Q: What does DFT-HSE06 give for 15R-zinc sulfide (+2.4% [11-20] uniaxial strain)?
A: The computed band gap E_g is 3.34 eV.
Experiment gives unstrained ZnS (zinc blende, F-43m) a band gap of 3.7 eV.

Task: estimate the DFT-HSE06 result for Heusler NbCo2Al (space group Fm-3m) (+1.6% biaxial strain in the (001) plane, other dimensions held).
Answer: computed band gap E_g 0.00 eV